tribarium tungstate (R-3), p-type transport by HSE06+SOC (remark: The holes are so heavy that they may hop rather than move in bands, which the calculation assumes) => thermoelectric power (TEP) at 900 K with doping of 1e+18 per cubic centimetre 880 μV K⁻¹, thermoelectric power (TEP) at 900 K with doping of 1e+19 per cubic centimetre 681 μV K⁻¹, thermoelectric power (TEP) at 900 K with doping of 1e+20 per cubic centimetre 483 μV K⁻¹, thermoelectric power (TEP) at 900 K with doping of 1e+21 per cubic centimetre 285 μV K⁻¹
silver magnesium aluminum fluoride AgMgAlF<sub>6</sub> (P-31c), p-type transport by r²SCAN+SOC (remark: The holes are so heavy that they may hop rather than move in bands, which the calculation assumes) => thermoelectric power (TEP) at 900 K with doping of 1e+18 per cubic centimetre 877 μV K⁻¹, thermoelectric power (TEP) at 900 K with doping of 1e+19 per cubic centimetre 678 μV K⁻¹, thermoelectric power (TEP) at 900 K with doping of 1e+20 per cubic centimetre 480 μV K⁻¹, thermoelectric power (TEP) at 900 K with doping of 1e+21 per cubic centimetre 280 μV K⁻¹
Cs3AuGe4 (Pmmn), holes by r²SCAN+SOC (remark: The undoped crystal's own electrons and holes change the coefficient by 10 μV/K or more up to 10¹⁸ per cm³ at 900 K, and the second set's often at heavier doping and lower temperature too. Those values hang on the gap, and on giving electrons and holes the same relaxation time. r2SCAN usually makes a gap too narrow. HSE06 gives these bands a gap of 1.24 eV) => thermoelectric power (TEP) at 900 K with doping of 1e+18 per cubic centimetre 512 μV K⁻¹, thermoelectric power (TEP) at 900 K with doping of 1e+19 per cubic centimetre 535 μV K⁻¹, thermoelectric power (TEP) at 900 K with doping of 1e+20 per cubic centimetre 342 μV K⁻¹, thermoelectric power (TEP) at 900 K with doping of 1e+21 per cubic centimetre 155 μV K⁻¹
AgGeSbO<sub>5</sub> (C2/c), electron carriers by r²SCAN+SOC (remark: The undoped crystal's own electrons and holes change the coefficient by 10 μV/K or more up to 10¹⁸ per cm³ at 900 K, and the second set's often at heavier doping and lower temperature too. Those values hang on the gap, and on giving electrons and holes the same relaxation time. r2SCAN usually makes a gap too narrow. HSE06 gives these bands a gap of 2.05 eV) => thermoelectric power (TEP) at 900 K with doping of 1e+18 per cubic centimetre -418 μV K⁻¹, thermoelectric power (TEP) at 900 K with doping of 1e+19 per cubic centimetre -292 μV K⁻¹, thermoelectric power (TEP) at 900 K with doping of 1e+20 per cubic centimetre -122 μV K⁻¹